First-principles data

compound; space group; system; method; remark; result
monoclinic HfO2; P21/c; Ba on Hf's site next to N on O's site, charge -1, at a 3-fold site of O, C1 symmetry; HSE06 at r2SCAN's lattice; -; bond length N-O (at the defect) 1.481 Å
Pb2ZrTiO6; R3m; Ge on Zr's site; DD-RSH-CAM; this charge state isn't settled; "distance from the Ge atom to its nearest neighbour, O (charge +4) 1.81 Å; displacement of the Ge atom from the lattice site (charge +4) 0.22 Å; distance from the Ge atom to its nearest neighbour, O (charge +2) 1.72 Å; displacement of the Ge atom from the lattice site (charge +2) 0.62 Å; distance from the Ge atom to its nearest neighbour, O (charge 0) 1.82 Å; displacement of the Ge atom from the lattice site (charge 0) 0.21 Å"
single-atom Cl adsorbate on the mixed Al+Sc termination of Al₃Sc(111); -; -; detailed balance with unit sticking on optB88-vdW//rev-vdW-DF2; the same calculation in rev-vdW-DF2 missed its lab check on binding energies; "log10 of the desorption rate constant in s⁻¹ (200 °C) -28.3; log10 of the desorption rate constant in s⁻¹ (300 °C) -20.9; log10 of the desorption rate constant in s⁻¹ (400 °C) -15.8"
amorphous In-Ga-Zn oxide (In:Ga:Zn = 2:1:2); -; In atom (bonded to 6 O at 2.13 to 2.36 Å), defect-free, quenched sample 2; HSE06 on r2SCAN geometries; "such values missed their lab check, which had only other elements; a learned potential made the glass"; quadrupole coupling C_Q of ¹¹⁵In 160 MHz
isolated neutral Cr–Sn atom pair; -; in the lowest electronic state located; scalar-relativistic r2SCAN; -; "highest occupied orbital energy (0.7 Å apart) -4.65 eV; highest occupied orbital energy (0.8 Å apart) -4.92 eV; highest occupied orbital energy (0.9 Å apart) -5.04 eV; highest occupied orbital energy (1 Å apart) -4.46 eV; highest occupied orbital energy (1.1 Å apart) -4.28 eV; highest occupied orbital energy (1.2 Å apart) -4.50 eV"
bare TiN(100) surface; -; reaction MoF6 → MoF5* + F*, supercell area 1.16 nm², p_gas = 10 Pa; transition-state theory on r2SCAN+rVV10; "this method missed its lab check on sticking probabilities; a structure isn't fully relaxed; the path was followed in a higher electronic state"; "log10 of the net rate per site in s⁻¹, ignoring competing reactions (150 °C) 4.2; log10 of the net rate per site in s⁻¹, ignoring competing reactions (250 °C) 4.2; log10 of the net rate per site in s⁻¹, ignoring competing reactions (350 °C) 4.2; log10 of the net rate per site in s⁻¹, ignoring competing reactions (450 °C) 4.1"
amorphous indium gallium zinc oxide with an atomic ratio of In:Ga:Zn = 4:1:1; -; "Zn atom (bonded to 4 O; 3.74 Å from the defect) at an O vacancy holding two H (charge +2; as one H on metal and a hydroxyl; the missing O was bonded to 3 In and 1 Ga; nearest metals In at 2.2 Å, In at 2.2 Å, In at 2.3 Å, Ga at 2.4 Å and In at 3.1 Å)"; DFT-r2SCAN; "not checked against measurements; a learned potential made the glass; without the cell's charged background, about 0.2 eV higher per unit of positive charge; with the core hole its sign may differ"; "initial-state Zn 1s binding-energy shift (relative to its element's mean in the defect-free film) 0.29 eV; initial-state Zn 1s binding-energy shift (relative to the same atom without the defect) 0.12 eV"
the fourth intermediate in the aqueous cleavage of the Si-N bond of Si(NHSiH3)(NH2)2-NH2 (a cluster model of silicon nitride) by H3PO4; -; "3 further explicit waters, etchant at 1 mol/L, associative path; at this point: adduct"; B3LYP-D4/C-PCM; -; Si-N distance (bond to the leaving group) 1.988 Å
Ni₂Al₃; P3̄m1; oxygen trapped by the nickel vacancy; DFT-r2SCAN; not checked against measurements; "log10 of the vacancies per host atom needed to trap half of the O (100 °C) -15.2; log10 of the vacancies per host atom needed to trap half of the O (400 °C) -8.5; log10 of the vacancies per host atom needed to trap half of the O (800 °C) -5.4"
reaction MoCp(CO)2(NO)* → Mo(CO)2(NO)* + (Cp)* on Mo(111); -; -; r2SCAN+rVV10//rev-vdW-DF2; this method puts whole depositions too far uphill; reaction energy (each species adsorbed separately) -0.22 eV
Al₃Nb; I4/mmm; random distribution of niobium vacancies, D0₂₂-type, defect concentration 48% on the niobium sublattice, 12.0 per 100 sites overall; DFT-PBEsol; a cell changed shape, which a film might not allow; "root-mean-square displacement of the atoms from their lattice sites 0.16 Å; largest principal strain against the perfect crystal at equal volume (in any cell, uncertain by up to 2 points) 6.9 %"
addition reaction WO₂Cl₂ + HCHO → W(HCOO)(OH)Cl₂ in the gas phase; -; -; transition-state theory with Eckart tunneling on ωB97M-V//ωB97X-D3(BJ); "not checked against measurements; needs a change of spin, so may be far slower; may be far slower at low pressure; a path in another spin may be far faster; strong spin-orbit coupling is left out"; "log10 of the rate constant in cm³ molecule⁻¹ s⁻¹ (100 °C, singlet path, high-pressure limit) -44.0; log10 of the rate constant in cm³ molecule⁻¹ s⁻¹ (200 °C, singlet path, high-pressure limit) -38.4; log10 of the rate constant in cm³ molecule⁻¹ s⁻¹ (300 °C, singlet path, high-pressure limit) -34.5; log10 of the rate constant in cm³ molecule⁻¹ s⁻¹ (400 °C, singlet path, high-pressure limit) -31.7"
polar orthorhombic (Pca21) Hf0.5Zr0.5O2 with La on 6.25% of the cation sites and compensating vacancies on 1.56% of the O sites; -; clamped to the polar phase's (111) plane at -3% biaxial strain, in its own lowest orientation, one quasi-random Hf15Zr15La2O63 cell; DFT-PBEsol; not checked against measurements; energy relative to the polar Pca21 film -1.3 meV per formula unit
bare NiAl(110) surface; -; "surface Al atom (bonded to 6 Ni and 3 Al, and to Cl of the adsorbate; 0.2 Å above the adsorbate-free surface's top heavy atom) beside reacted GaCl3 (split into Cl2Ga (on Al and Ni) and Cl (on Al and Ni)), adsorbed at an areal density of 1.08/nm²"; r2SCAN+rVV10; other products may be lower; "shortest bond length Al-Ni 2.44 Å; longest bond length Al-Ni 2.63 Å; shortest bond length Al-Al 2.88 Å; longest bond length Al-Al 2.99 Å; bond length Al-Cl (to the adsorbate) 2.42 Å"
the product complex of the gas-phase silylation Al(CH3)2Cl + SiH4 → Al(SiH3)(CH3)2 + HCl; -; singlet; ωB97X-D3(BJ); -; "H-Cl distance (bond that the reaction forms) 1.29 Å; H-Cl Mayer bond order (bond that the reaction forms) 0.92"
hydroxylated rutile SnO2(110), with 4.7 terminal OH and 4.7 bridging OH per nm²; -; "Cl atom (in ClMoO2; bonded to Mo) of the adsorbed product of the step O-H* + MoO2Cl2 → O-MoO2Cl* + HCl, coverage 0.78 per nm²"; HSE06 ΔSCF on r2SCAN+rVV10 geometries; "not checked against measurements; the product may have lower forms"; core-level Cl 2p3/2 binding-energy shift (relative to Cl bonded to Mo in gaseous MoO2Cl2) -2.22 eV
gas-phase reaction MgI2 → MgI + I; -; -; ωB97M-V//PBE0-D3(BJ); not checked against measurements; "bond dissociation enthalpy at 298 K 321.0 kJ/mol; Gibbs energy of reaction at 298 K and 1 bar 283 kJ/mol; Gibbs energy of reaction at 500 K and 1 bar 256 kJ/mol; Gibbs energy of reaction at 700 K and 1 bar 228 kJ/mol"
Ga–P bond cleavage in Ga(OH)₂(H₂O)-PH₂ (a cluster model of GaP) by OH⁻ in aqueous solution; -; 1 further explicit water, etchant at 1 mol/L, hydrolysis; LC-ωPBE-D3(BJ)/SMD//B3LYP-D4; "this method missed its lab check; includes the metal's uptake of water; the metal may hold too few waters; with so few waters the separated reactants lie too high, so the etchant seems too reactive"; "Gibbs energy of the reactant complex relative to the separated reactants (25 °C) -73.2 kJ/mol; Gibbs energy of the first transition state relative to the separated reactants (Ga-O forms and Ga-P breaks, 25 °C) 34.2 kJ/mol; Gibbs energy of the intermediate relative to the separated reactants (with the bond broken and no new group other than water on the metal, 25 °C) 6.5 kJ/mol; Gibbs energy of the product complex relative to the separated reactants (25 °C) -88.0 kJ/mol"
Ga-Zn-O in the amorphous phase (Ga:Zn at. ratio 2:1); -; "Ga atom (bonded to 4 O; 3.72 Å from the defect) at an O vacancy (charge 0; the missing O was bonded to 1 Ga and 2 Zn; nearest metals Zn at 1.3 Å, Ga at 1.8 Å, Zn at 2.8 Å, Ga at 3.0 Å and Zn at 3.1 Å)"; LAK on r2SCAN geometries; "such values missed their lab check; a learned potential made the glass; includes a lasting rearrangement of the glass"; quadrupole coupling C_Q of ⁷¹Ga 21.2 MHz
ZnInGaO₄; R3m; Cd on the Ga site; DFT-r2SCAN; -; "distance from the Cd atom to its nearest neighbour, O (charge 0) 2.09 Å; displacement of the Cd atom from the lattice site (charge 0) 0.00 Å; distance from the Cd atom to its nearest neighbour, O (charge -1) 2.16 Å; displacement of the Cd atom from the lattice site (charge -1) 0.05 Å"
bond cleavage in cyclo[C(CC)CHCHC(CO)CHCH]* yielding cyclo[C(CC)CHCHCCHCH]* and CO* on the Ru(101̄1) slab; -; -; r2SCAN+rVV10//rev-vdW-DF2; not checked against measurements; reaction energy (each species adsorbed separately) 0.09 eV
amorphous indium gallium zinc oxide with an atomic ratio of In:Ga:Zn = 1:4:1; -; "Ga atom (neighbours O at 1.83, 1.84, 1.87 and 1.90 Å; nearest metal Ga at 2.87 Å; 2.75 Å from the defect) at interstitial H (charge +1; as a hydroxyl; nearest metals Ga at 2.5 Å, In at 2.7 Å, Ga at 2.8 Å, In at 3.1 Å and Ga at 3.2 Å)"; LAK on r2SCAN geometries; "such values missed their lab check; a learned potential made the glass"; "quadrupole coupling C_Q of ⁷¹Ga 17.3 MHz; field-gradient asymmetry η 0.20"
bare Cu(111); -; "O atom (in C3H9GeO3; bonded to C and Ge, and to Cu of the surface; one of 2 alike) of reacted Ge(OMe)4 (split into C3H9GeO3 (on Cu) and CH3O (on Cu)), coverage 1.14 per nm²"; r2SCAN ΔSCF on r2SCAN+rVV10 geometries; "not checked against measurements; other products may be lower"; "core-level O 1s binding-energy shift (relative to O bonded to C and Ge in gaseous Ge(OMe)4, after adding the adsorbate-free surface's work function) -1.59 eV; initial-state part of the O 1s shift (relative to O bonded to C and Ge in gaseous Ge(OMe)4, after adding the adsorbate-free surface's work function) 1.01 eV; final-state (screening) part of the O 1s shift (relative to O bonded to C and Ge in gaseous Ge(OMe)4, after adding the adsorbate-free surface's work function) -2.60 eV"
H₂O₂ + SiH₂(GeH₃)₂ → H₂O + SiH₂(GeH₃)(OGeH₃) (in water); -; 1 M in pure H2O, no dissociation, no explicit solvent waters; ωB97M-V/SMD//B3LYP-D4; checked against only a few measurements; "Gibbs energy of reaction at 25 °C -418.2 kJ/mol; electronic energy of reaction -431.8 kJ/mol"